Calculated properties

1. oxygen vacancy with incorporated nitrogen near the interface between amorphous Al2O3 and the amorphous InGaZn4O7 beneath it, 5.2 Å into the amorphous Al2O3 from interface 1: TASK (remark: one site in one model; shallow levels aren't counted) stable charge state at the VBM of amorphous InGaZn4O7 1 e, stable charge q with the Fermi energy at the amorphous InGaZn4O7 conduction-band edge -1 e